First-principles data

* cubic ordered Mg₀.₇₅Cd₀.₂₅Te (P4̄3m), cadmium-site potassium, an ordered alloy: DD-RSH-CAM nearest-neighbour K–Te distance, charge state +2 3.12 Å, distance of the K atom from the lattice site, charge +2 1.17 Å, nearest-neighbour K–Te distance, charge state +1 3.29 Å, distance of the K atom from the lattice site, charge +1 0.79 Å, nearest-neighbour K–Te distance, charge state 0 3.22 Å, distance of the K atom from the lattice site, charge 0 0.46 Å